r2SCAN+rVV10 predicts that a ferroelectric o-phase (Pca21) Hf0.5Zr0.5O2 (111) layer between two grounded Ru (0001) contacts (6 cation planes thick, ordered alloy, hcp Ru strained to fit the film, abrupt single-domain model, polarization counted from cubic fluorite, polarized from bottom to top, with one O vacancy just above cation plane 5 from the bottom (by its place in the cubic fluorite), on a site that is threefold in the bulk, one per 45 Å², neutral cell, planes counted from the interface that the polarization points away from) (remark: not checked against measurements) has a defect-induced band-edge shift in cation plane 1 (referenced to EF) of -0.09 eV, a defect-induced band-edge shift in cation plane 2 (referenced to EF) of -0.25 eV, a defect-induced band-edge shift in cation plane 3 (referenced to EF) of -0.42 eV, a defect-induced band-edge shift in cation plane 4 (referenced to EF) of -0.57 eV, a defect-induced band-edge shift in cation plane 5 (referenced to EF) of -0.65 eV and a defect-induced band-edge shift in cation plane 6 (referenced to EF) of -0.13 eV.

r2SCAN+rVV10 predicts that a ferroelectric o-phase (Pca21) Hf0.5Zr0.5O2 (001) layer between two grounded Rh (110) contacts (8 cation planes thick, ordered alloy, fcc Rh strained to fit the film, abrupt single-domain model, polarization counted from cubic fluorite, polarized from bottom to top, with one O moved from the film's outermost layer into the electrode at the top interface, one per 79 Å², neutral cell, planes counted from the interface that the polarization points away from) (remark: not checked against measurements) has a defect-induced band-edge shift in cation plane 1 (referenced to EF) of -0.10 eV, a defect-induced band-edge shift in cation plane 2 (referenced to EF) of -0.15 eV, a defect-induced band-edge shift in cation plane 3 (referenced to EF) of -0.23 eV, a defect-induced band-edge shift in cation plane 4 (referenced to EF) of -0.31 eV, a defect-induced band-edge shift in cation plane 5 (referenced to EF) of -0.38 eV and a defect-induced band-edge shift in cation plane 6 (referenced to EF) of -0.44 eV.

r2SCAN+rVV10 gives the TiN/o-Hf0.5Zr0.5O2/TiN stack in short circuit ((001)-oriented Pca2_1 film, Ti-terminated (111) electrodes) (8 cation planes thick, ordered alloy, rock-salt TiN strained to fit the film, abrupt single-domain model, polarization counted from cubic fluorite, polarized from bottom to top, with one O vacancy between cation planes 7 and 8 from the bottom, on a site that is threefold in the bulk, one per 79 Å², neutral cell, planes counted from the interface that the polarization points away from) (remark: not checked against measurements; the film became distorted at an interface) a defect-induced band-edge shift in cation plane 1 (referenced to EF) of 0.00 eV, a defect-induced band-edge shift in cation plane 2 (referenced to EF) of 0.03 eV, a defect-induced band-edge shift in cation plane 3 (referenced to EF) of 0.05 eV, a defect-induced band-edge shift in cation plane 4 (referenced to EF) of 0.07 eV, a defect-induced band-edge shift in cation plane 5 (referenced to EF) of 0.08 eV and a defect-induced band-edge shift in cation plane 6 (referenced to EF) of 0.08 eV.